tetragonal Pt4GaGe (P4/mmm, #123) by r²SCAN → Pt 5d projected DOS at the Fermi level (states/eV per Pt atom) 0.092, Ga 4s projected DOS at the Fermi level (states/eV per Ga atom) 0.031, Ga 4p projected DOS at the Fermi level (states/eV per Ga atom) 0.11, Ge 4s projected DOS at the Fermi level (states/eV per Ge atom) 0.022, Ge 4p projected DOS at the Fermi level (states/eV per Ge atom) 0.16
tetragonal ScMgCu4Al2 (P4/mmm, #123) by r²SCAN → Sc 3d projected DOS at the Fermi level (states/eV per Sc atom) 0.75, Cu 3d projected DOS at the Fermi level (states/eV per Cu atom) 0.079, Al 3p projected DOS at the Fermi level (states/eV per Al atom) 0.35
La2Rh2Zn3 (C2/m) by r²SCAN → La 5d projected DOS at the Fermi level (states/eV per La atom) 0.62, La 4f projected DOS at the Fermi level (states/eV per La atom) 0.078, Rh 4d projected DOS at the Fermi level (states/eV per Rh atom) 0.34, Zn 3d projected DOS at the Fermi level (states/eV per Zn atom) 0.009
orthorhombic hafnium monosilicide (HfSi) (Cmcm, #63) by r²SCAN → Hf 5d projected DOS at the Fermi level (states/eV per Hf atom) 0.34, Si 3p projected DOS at the Fermi level (states/eV per Si atom) 0.060
orthorhombic La2MgAl (Imm2, #44) by r²SCAN → La 5d projected DOS at the Fermi level (states/eV per La atom) 1.16, La 4f projected DOS at the Fermi level (states/eV per La atom) 0.12, Al 3p projected DOS at the Fermi level (states/eV per Al atom) 0.58
orthorhombic Ag14AlSi (Amm2, #38) by r²SCAN → Ag 4d projected DOS at the Fermi level (states/eV per Ag atom) 0.042, Al 3p projected DOS at the Fermi level (states/eV per Al atom) 0.40, Si 3p projected DOS at the Fermi level (states/eV per Si atom) 0.47
tetragonal Rh5CuZn4 (P4/mmm, #123) by r²SCAN → Rh 4d projected DOS at the Fermi level (states/eV per Rh atom) 1.20, Cu 3d projected DOS at the Fermi level (states/eV per Cu atom) 0.81, Zn 3d projected DOS at the Fermi level (states/eV per Zn atom) 0.029
Ba2In3Sn (Pmm2) by r²SCAN → Ba 5d projected DOS at the Fermi level (states/eV per Ba atom) 0.57, In 5s projected DOS at the Fermi level (states/eV per In atom) 0.015, In 5p projected DOS at the Fermi level (states/eV per In atom) 0.30, Sn 5s projected DOS at the Fermi level (states/eV per Sn atom) 0.022, Sn 5p projected DOS at the Fermi level (states/eV per Sn atom) 0.17
orthorhombic Pd3Cu5 (Cmmm, #65) by r²SCAN → Pd 4d projected DOS at the Fermi level (states/eV per Pd atom) 0.27, Cu 3d projected DOS at the Fermi level (states/eV per Cu atom) 0.15
triclinic Mo3Rh2Pt2 (P-1, #2) by r²SCAN → Mo 4d projected DOS at the Fermi level (states/eV per Mo atom) 0.88, Rh 4d projected DOS at the Fermi level (states/eV per Rh atom) 0.80, Pt 5d projected DOS at the Fermi level (states/eV per Pt atom) 0.31
tetragonal SrAg9Al2 (I41/amd, #141) by r²SCAN → Sr 4d projected DOS at the Fermi level (states/eV per Sr atom) 0.54, Ag 4d projected DOS at the Fermi level (states/eV per Ag atom) 0.052, Al 3p projected DOS at the Fermi level (states/eV per Al atom) 0.66
Ba4AgIn3 (P4/mmm) by r²SCAN → Ba 5d projected DOS at the Fermi level (states/eV per Ba atom) 0.64, Ag 4d projected DOS at the Fermi level (states/eV per Ag atom) 0.019, In 5s projected DOS at the Fermi level (states/eV per In atom) 0.048, In 5p projected DOS at the Fermi level (states/eV per In atom) 0.68